DFT results

The complex formed by Al-site Mg and an interstitial H atom in w-AlN (charge -1, spin 1/2, about Cs symmetry, nucleus: N with 4 Al at 1.87 to 1.92 Å and 1 H at 2.14 Å, 2.14 Å from the atom with the most spin) was studied in PBEsol on HSE06 geometries (remark: this charge is never the stable one), where its isotropic part of the nitrogen-14 hyperfine tensor equals 9.80 MHz, its ¹⁴N dipolar HFCC A_dip (A∥ = A_iso + 2A_dip) equals 2.77 MHz, its C_Q(¹⁴N) equals -0.12 MHz and its spin density integrated over the atom's Voronoi cell equals 0.051 electrons.